We ran r2SCAN-D4//ωB97X-D3(BJ) on the gas-phase dissociative electron attachment e⁻ + InMe3(NH3) → InMe2(NH3)⁻ (as loosely held pieces) + CH3 (remark: not checked against measurements) and found that its thermochemical threshold E_th(0 K) is 1.69 eV. When the electron-induced dipolar dissociation of gaseous C2H5Cl into H⁻ and CH3CHCl⁺ (parent molecule: chloroethane) is calculated with r2SCAN-D4//ωB97X-D3(BJ) (remark: not checked against measurements), the thermochemical threshold E_th(0 K) is 11.10 eV. When the gas-phase ion-pair formation e⁻ + dmap → (CH3)2NCH2CHO⁺ + CH3⁻ + e⁻ (parent molecule: 1-dimethylamino-2-propoxyl radical) is calculated with CCSD(T)//ωB97X-D3(BJ) (remark: not checked against measurements), the thermochemical threshold E_th(0 K) is 8.24 eV. When the gas-phase dissociative electron attachment e⁻ + SnMe(NH2)2 → Sn(NH2)2⁻ + CH3 is calculated with CCSD(T)//ωB97X-D3(BJ) (remark: not checked against measurements), the thermochemical threshold E_th(0 K) is 0.70 eV. We ran B2GP-PLYP-D3(BJ)//ωB97X-D3(BJ) on the gas-phase ion-pair formation e⁻ + Zr(CH2SiMe3)Cl3 → ZrCl3⁻ + CH2SiMe3⁺ (rearranged) + e⁻ (remark: not checked against measurements; a ground state's spin is unsure; spin-contaminated) and found that its thermochemical threshold E_th(0 K) is 8.42 eV. When the gas-phase dissociative ionization e⁻ + SiHF3 → SiF3 + H⁺ + 2 e⁻ is calculated with CCSD(T)//ωB97X-D3(BJ) (remark: not checked against measurements), the thermochemical threshold E_th(0 K) is 17.89 eV. When the gas-phase dissociative ionization e⁻ + Sc(MeCp)3 → Sc(MeCp)2⁺ + MeCp + 2 e⁻ is calculated with PBE0-D3(BJ)//ωB97X-D3(BJ) (remark: not checked against measurements), the thermochemical threshold E_th(0 K) is 7.85 eV. When the gas-phase ion-pair formation e⁻ + CF2=CFCH=CH2 → CF2CFCHCH⁺ (rearranged) + H⁻ + e⁻ (parent molecule: 1,1,2-trifluoro-1,3-butadiene) is calculated with r2SCAN-D4//ωB97X-D3(BJ) (remark: not checked against measurements), the thermochemical threshold E_th(0 K) is 11.06 eV. When the gas-phase dissociative electron attachment e⁻ + CuCp(C2Me2) → Cu(C2Me2) + Cp⁻ (C2Me2: 2-butyne) is calculated with PBE0-D3(BJ)//ωB97X-D3(BJ) (remark: not checked against measurements), the thermochemical threshold E_th(0 K) is 1.73 eV. We ran r2SCAN-D4//ωB97X-D3(BJ) on the gas-phase dissociative electron attachment e⁻ + SiF(NHMe) → SiF⁻ + NHMe (remark: not checked against measurements) and found that its thermochemical threshold E_th(0 K) is 3.18 eV. When the gas-phase dissociative ionization e⁻ + SnCl2I2 → SnCl2I + I⁺ + 2 e⁻ is calculated with CCSD(T)//ωB97X-D3(BJ) (remark: not checked against measurements), the thermochemical threshold E_th(0 K) is 12.61 eV. When the gas-phase dissociative electron attachment e⁻ + ZnEtCl → ZnEt⁻ + Cl is calculated with ωB97M-V//ωB97X-D3(BJ) (remark: not checked against measurements), the thermochemical threshold E_th(0 K) is 3.88 eV. When the gas-phase ion-pair formation e⁻ + tBuNHNH2 → NHtBu⁺ (rearranged) + NH2⁻ + e⁻ (parent molecule: tert-butylhydrazine) is calculated with B2GP-PLYP-D3(BJ)//ωB97X-D3(BJ) (remark: not checked against measurements), the thermochemical threshold E_th(0 K) is 6.88 eV. We ran CCSD(T)//ωB97X-D3(BJ) on the gas-phase dissociative ionization e⁻ + W(NtBu) → W + NtBu⁺ (rearranged) + 2 e⁻ (remark: not checked against measurements; some of this molecule's thresholds have a large triples correction; a ground state's spin is unsure) and found that its thermochemical threshold E_th(0 K) is 11.72 eV. We ran PBE0-D3(BJ)//ωB97X-D3(BJ) on the gas-phase dissociative ionization e⁻ + ZrCl4(PMe3) → ZrCl3(PMe3) + Cl⁺ + 2 e⁻ (remark: not checked against measurements) and found that its thermochemical threshold E_th(0 K) is 17.59 eV. When the gas-phase dissociative electron attachment e⁻ + SiEt(OMe)2 → SiEt(OMe)⁻ + OCH3 is calculated with B2GP-PLYP-D3(BJ)//ωB97X-D3(BJ) (remark: not checked against measurements), the thermochemical threshold E_th(0 K) is 3.26 eV.